Formula  Space group  System  Theory  Remark  Substitutional energy [eV]
Mg$_2$Ga$_3$AlO$_8$  Imm2, no. 44  Si at the Ga position (SiGa) (6-fold site), 1 in 6  PBE  doubtful: it includes the strain energy of another functional's geometry  -0.1
HfZrS$_3$Te  P3m1, no. 156  Nb at the Hf position (NbHf), 1 in 4  PBE+D3(BJ)  -  2.3
HfNbAl$_6$  C2/m, no. 12  Ge at the Al position (GeAl) (next to 8 Al, 3 Hf and 1 Nb), 1 in 18  r2SCAN  doubtful: it includes the strain energy of another functional's geometry  0.2
ordered TiSi$_{0.5}$Ge$_{0.5}$  C2/m, no. 12  Ga at the Si position (GaSi), 1 in 7  LDA  doubtful: it includes the strain energy of another functional's geometry  0.1
Ga3AlN4  Pm  Mn substituting for Al, 1 in 4  PBEsol  -  3.7
GeBi$_2$Te$_4$  -  Sb at the Te position (SbTe) (3-fold site) in a sheet, 1 in 16  PET-OMat-S (machine-learned potential)  -  0.7
GaSe (gallium selenide)  -  Bi at the Se position (BiSe) in a sheet, 1 in 18  MACE-MPA-0 (machine-learned potential)  -  1.9
Na$_2$MoO$_4$ (sodium molybdate)  I4$_1$/amd, no. 141  N at the O position (NO), 1 in 16  PBE  doubtful: it includes the strain energy of another functional's geometry  5.0